Calculated properties

| Crystal | Space group | System | Functional | Remark | Result |
|---|---|---|---|---|---|
| yttrium palladium germanide YPd2Ge2 | I4/mmm | (100) surface, 6.3 Å film | r²SCAN | - | calculated energy band gap 0.00 eV |
| ordered Mg2AgIn0.5Ga0.5S4 | Amm2 | - | GW (G0W0@r2SCAN) | - | calculated energy band gap 3.39 eV |
| V3Mn2ReCo3Pt3 | P-1 | - | PBEsol | doubtful | VMnCoPt–VReCoPt mixing energy (Pmmm endmembers as reference) 10.18 meV per atom; Poisson's ratio from the Hill-averaged bulk and shear moduli 0.244; longitudinal wave velocity of the polycrystalline aggregate 5.813 km/s; v_t (polycrystal) 3.383 km/s; Debye temperature Θ_D from the average sound velocity 481.9 K |
| intermetallic V3Cr | P4/mmm | - | optPBE-vdW | - | near-Fermi-level density of states (DOS, window half-width ≈ 0.4 eV) 1.429 states/eV per atom |
| HgGaAlS3Se | P1 | neutral selenium antisite on the mercury site (SeHg), 35-atom cell | r²SCAN | - | average outward movement of the atoms coordinating the defect site 0.049 Å; largest displacement magnitude among host-lattice atoms 0.176 Å |
| titanium copper gallium nitride Ti4CuGaN2 | P-6m2 | neutral native copper interstitial (Cu_i), 32-atom cell, from the pure elements | PET-OMat-S (machine-learned potential) | - | energy of formation -0.27 eV |
| BaSi2 | P6/mmm | (10-11) surface, 17.3 Å film | r²SCAN | - | workfunction 3.07 eV |
| intermetallic MnRuCoGa | F-43m | aluminum on the gallium site (AlGa), 1 in 8 | r²SCAN | - | unit-cell edge length a 5.840 Å; mean distance between the dopant and its 8 nearest neighbours 2.516 Å; change in average atomic volume -0.079 % |
| ordered In0.4Al0.6P (100) | C2 | 4.4 Å film | PBEsol+D3(BJ) | - | conduction band minimum below the vacuum level 3.90 eV |
| Sr4Pb4Si3Ge | Pm | - | MACE-MPA-0 (machine-learned potential) | - | E_f -0.25 eV atom⁻¹ |
| intermetallic RhGa4 (001) | P-421c | 13.0 Å film | optB86b-vdW | - | workfunction 4.59 eV |
| intermetallic Au2Cu3InSn6 | Cm | neutral tin-site vacancy (VSn) (next to 2 Au, 3 Cu, 1 In and 3 Sn), 36-atom cell, from the pure elements | r²SCAN | - | energy of formation 0.13 eV |
| Co5Ge3 | P63/mcm | (10-11) surface, 3.7 Å film | PBEsol | - | workfunction 4.73 eV |
| ordered Li2Zn0.5Cd0.5GeS4 | Amm2 | - | PET-MAD-S 1.6 (machine-learned potential) | - | Li2CdGeS4–Li2ZnGeS4 mixing energy (I-42m endmembers as reference) 5.135 meV per atom |
| Sr6Te3S2Se | C2 | - | PBEsol | - | hole effective mass m_h* harmonically averaged over directions 0.416 m₀; Sr6S5Se–Sr6Te5Se mixing energy (C2/m endmembers as reference) 35.09 meV per atom |
| intermetallic Ti3In (100) | I4/mmm | 8.0 Å film | LDA | - | workfunction 4.19 eV |
| ordered Mg1.5Cd0.5Cu3Si | P3m1 | - | TM | doubtful: it includes the strain energy of another functional's geometry | Mg2Cu3Si–Cd2Cu3Si mixing energy (P63/mmc endmembers as reference) -6.185 meV per atom |
| ZnSnAsSb | Cc | - | HISS+SOC | - | calculated energy band gap 0.59 eV |
| ZnSeF (100) | C2 | 17.0 Å film | HSE06 | - | average nearest-neighbour interatomic distance 2.066 Å; separation of the film's two opposite outermost atomic planes 14.55 Å; smallest interatomic separation 1.868 Å |
| ordered Mg0.4Cd0.4Zn0.2S | Imm2 | arsenic on the sulfur site (AsS) (site 5 of 5), 1 in 15 | r²SCAN | - | unit-cell edge length a 3.966 Å; unit cell dimension b 4.053 Å; c 28.97 Å; mean distance between the dopant and its 4 nearest neighbours 2.599 Å; change in average atomic volume 1.033 % |
| Ca3MgS3O | Amm2 | - | MACE-MPA-0 (machine-learned potential) | doubtful: the cell and its end members may not have kept one structure | Ca3MgO4–Ca3MgS4 mixing energy (Cmmm endmembers as reference) 61.88 meV per atom |
| AlVO4 | F-43m | Ge substituting for V, 1 in 4 | PBEsol | - | calculated widest gap in the density of states around E_F 3.150 eV; calculated energy of the lowest unoccupied state relative to the highest occupied state 0.000 eV |
| Ba3As2O2Se6 | P-3m1 | - | MACE-MPA-0 (machine-learned potential) | - | atomic volume 29.7 A^3/atom |
| Pt3Cu5 | Cmmm | Cd substituting for Cu (site 1 of 3), 1 in 20 | LDA | doubtful: it includes the strain energy of another functional's geometry | substitutional energy -0.39 eV |